With r²SCAN, we obtain for Sr2Pt4As3 in I-4m2 a volume of 20.7 Å³/atom.